When In3ScO6 (R-3) (R-3 order with 12% unlike pairs) is calculated with SevenNet-0 (machine-learned potential), the energy relative to the R3 ordering is -8.095 meV/atom.
We ran WC on GaAl3O6 (No. 148) (R-3 order with 12% unlike pairs) (remark: doubtful: it includes the strain energy of another functional's geometry) and found that its energy relative to the R3 ordering is 5.202 meV/atom.
When Ga3AlO6 (No. 155) (R32 order with 50% unlike pairs) is calculated with MACE-MPA-0 (machine-learned potential), the energy relative to the R3 ordering is 7.266 meV/atom.